We ran PET-OMAD-S (machine-learned potential) on Ba1 S3 Sr2 in P-3m1 and found that its C44 is 38.46 GPa, its Poisson's ratio (Voigt–Reuss–Hill average) is 0.245, its longitudinal wave velocity of the polycrystalline aggregate is 4.645 km s⁻¹, its speed of sound (shear waves, polycrystal) is 2.700 km s⁻¹ and its Debye temperature (elastic) is 292.7 K.

When Co1 Ni1 O2 in R-3m (+3.6% biaxial strain in the (0001) plane) is calculated with MACE-MPA-0 (machine-learned potential), the cell volume per atom is 11.1 Å3/atom.

When As4 Hg2 Pb1 Sn1 in I-42m is calculated with DFT (PBEsol), the bulk elastic modulus is 53 GPa.

When La2 Zn1 in C2/c is calculated with HISS+SOC, the electronic density of states near the Fermi level (within about 0.2 eV) is 0.933 states/eV per atom.

We ran BLYP on As1 K1 Li2 in R3m and found that its effective mass of electrons is 0.17 m0.

When Nb4AuAlC2 in P-6m2 is calculated with DFT (PBEsol), the cell volume per atom is 14.5 Å3/atom.

We ran HSE06 hybrid DFT on Hf2 O8 Pb1 Zr1 in I-4 (remark: doubtful: it includes the strain energy of another functional's geometry) and found that its enthalpy of mixing ΔH_mix from the I-42m end members Zr3PbO8 and Hf3PbO8 is -0.730 meV/atom.

When Mn1 Ni1 in Pmmn is calculated with r2SCAN meta-GGA, the electronic density of states near the Fermi level (within about 0.4 eV) is 1.391 states/eV per atom and the largest normal-mode wavenumber at the simulation cell's Brillouin-zone center is 319.4 cm-1.

We ran DFT-LDA on Sc6In4GaSn in I4/mmm and found that its electronic density of states near the Fermi level (within about 0.4 eV) is 0.941 states/eV per atom.

When C1 Sn1 Y1 Zr1 in P-6m2 is calculated with r2SCAN meta-GGA, the room-temperature resistivity is 26.9 μΩ-cm.

When F6 Hf1 Hg1 in R-3 is calculated with HSE06 hybrid DFT, the lowest q = 0 optical phonon frequency ν_opt (minus sign if imaginary) is 15.39 cm-1.

When La3AlC in Pm-3m is calculated with MACE-MPA-0 (machine-learned potential), the ΔHf is -0.23 eV atom⁻¹.

We ran PET-OMat-S+D3(BJ) (machine-learned potential) on ordered In0.5Ga0.5Sb in Cm and found that its speed of sound (shear waves, polycrystal) is 1.985 km s⁻¹ and its Debye temperature (elastic) is 207.9 K.

We ran DD-RSH-CAM on Lu1 O6 Y3 in P3m1 (on the lattice of La3LuO6) and found that its calculated minimum direct band gap is 6.168 eV.

We ran HSE06 hybrid DFT on Ir1 Ni3 Zr2 in R-3m and found that its lowest q = 0 optical phonon frequency ν_opt (minus sign if imaginary) is 50.33 cm-1.

When C1 Si6 Sn3 in Imm2 is calculated with OFR2, the cell volume per atom is 21.5 Å3/atom.

We ran DFT-LDA on Be1 Hg4 Se5 Te1 Zn1 in Cm (remark: doubtful: it includes the strain energy of another functional's geometry) and found that its ΔHf is -0.32 eV atom⁻¹.

When ScInSSe in R3m is calculated with r2SCAN meta-GGA, the lowest q = 0 optical phonon frequency ν_opt (minus sign if imaginary) is 46.45 cm-1.

We ran DFT (PBEsol) on F1 Nb1 O3 Rb2 in I4mm and found that its harmonic mean of the directional hole effective masses is 1.649 m0.

When Ge1 S1 Se5 Sn2 in P3m1 is calculated with DFT-LDA, the cell volume per atom is 22.9 Å3/atom.

When Al1 Ga1 In2 Se4 in Cm is calculated with DFT (PBEsol), the longitudinal wave velocity of the polycrystalline aggregate is 2.925 km s⁻¹, the speed of sound (shear waves, polycrystal) is 1.697 km s⁻¹ and the Debye temperature (elastic) is 190.0 K.

We ran r2SCAN+D3(BJ) on Mo1 S2 Se2 W1 in P1 and found that its average nearest-neighbor distance around S (CN = 3) is 2.400 Å.

When Ga4 Hg1 P4 S1 in R3m is calculated with DFT (PBEsol), the harmonic mean of the directional hole effective masses is 0.206 m0, the polycrystalline shear modulus in the Voigt-Reuss-Hill approximation is 43.98 GPa, the VRH Young's modulus is 111.5 GPa, the C11 is 142.4 GPa and the C12 is 46.56 GPa.

When Ca1 Si2 Zn1 in R-3m (on the lattice of CaZnGa2) is calculated with DFT-LDA, the calculated energy band gap is 0.00 eV.

We ran r2SCAN+D3(BJ) on aluminum hydride (AlH3) in Immm and found that its lattice constant a is 2.591 Å, its b is 3.370 Å, its cell length c is 7.992 Å, its volumetric mass density is 1.428 g cm⁻³ and its average nearest-neighbor distance is 1.709 Å. Experimentally, AlH3 (R-3c) has a density of 1.48 g/cm³.

When Ag1 Cu5 in Pmmm is calculated with HSEsol, the calculated energy band gap is 0.00 eV.

We ran DFT (PBEsol) on ordered Zr0.25Ti0.75Si in Cm and found that its cell volume per atom is 15.3 Å3/atom.

When Pb5 S2 Se2 Te1 in R3m (+1% uniaxial strain along [0001]) is calculated with DFT (PBEsol), the strain energy per atom is 0.418 meV/atom and the tension-positive uniaxial stress is 0.479 GPa.

When As3 Bi1 Ga4 in P-43m is calculated with PBEsol+D3(BJ), the cell volume per atom is 24.3 Å3/atom.

We ran HSE06 hybrid DFT on Sn2 Y1 Zn1 in P4/nmm (-1% biaxial strain in the (001) plane) and found that its lowest q = 0 optical phonon frequency ν_opt (minus sign if imaginary) is 60.70 cm-1.

When Hf2Zr2Se3S2Te3 in Pm is calculated with optPBE-vdW (remark: doubtful: the cell and its end members may not have kept one structure), the enthalpy of mixing ΔH_mix from the Pm end members Hf2Zr2S5Te3 and Hf2Zr2Se5Te3 is 2.335 meV/atom.

When SiGe in Fmmm (at 3 GPa) is calculated with M06-SX, the cell volume per atom is 21.4 Å3/atom.